Simulation summary

rev-vdW-DF2 gives Na3Ag3Bi2 (space group R-3m) a calculated E_g^dir of 0.412 eV.

DD-RSH-CAM predicts that Rb4ZrTiP4 (space group No. 23) has a calculated E_g^dir of 1.562 eV.

r2SCAN gives Ruddlesden-Popper Ba2SnO4 (space group I4/mmm) (+2% uniaxial strain along [110]) a calculated E_g^dir of 3.670 eV.

HSE06 predicts that InCuPbS3 (space group Ama2) has a calculated E_g^dir of 1.592 eV.

TPSSh gives C6I6 (space group P21/c) a calculated E_g^dir of 1.958 eV.

r2SCANh predicts that phosphoric acid (space group No. 8) has a calculated E_g^dir of 7.972 eV.

WC predicts that Sr2Bi2O7 (space group C2/m) has a calculated E_g^dir of 1.162 eV.

N12-SX predicts that Rb2Si2Se5 (space group No. 15) has a calculated E_g^dir of 3.535 eV.

rMGGAC predicts that thiourea phase I (CH4N2S) has a calculated E_g^dir of 4.183 eV.

r2SCAN+D3(BJ) gives C10H8N2 (space group P21/c) a calculated E_g^dir of 3.353 eV.

PBEsol0 predicts that CdZn5Se4Te2 (space group No. 157) ((0001) in-plane biaxial strain of +0.8%) has a calculated E_g^dir of 2.314 eV.

r2SCAN+rVV10 predicts that ZrSn2S4Se2 (space group No. 8) has a calculated E_g^dir of 1.415 eV.

GW (G0W0@r2SCAN) predicts that ramsdellite-type titania ((100) in-plane biaxial strain of -1%) has a calculated E_g^dir of 4.292 eV. Experiment gives unstrained TiO2 (anatase, I41/amd) a smallest direct gap of 3.5 eV.

HSE06 gives SrHOBr (space group No. 186) a calculated E_g^dir of 5.727 eV and a hole effective mass (harmonic mean over directions) of 1.341 m₀.

HSE06 predicts that Cd3ZnS3Se (space group Amm2) has a calculated E_g^dir of 1.881 eV, a hole effective mass (harmonic mean over directions) of 0.382 m₀ and a median of the energy distribution of optical transitions of 6.680 eV.

WC gives CsSiH (space group No. 11) a calculated E_g^dir of 0.986 eV.